Simulation summary

Au2Cd (space group Immm) by LDA → near-Fermi-level density of states (DOS, window half-width ≈ 0.2 eV) 0.288 states/eV per atom, Fermi velocity averaged over the Fermi surface 13.02 10⁵ m/s
Y2CN2O2 (space group P-3m1) by PBEsol (remark: without LO-TO splitting) → ω_max(Γ) 2135 1/cm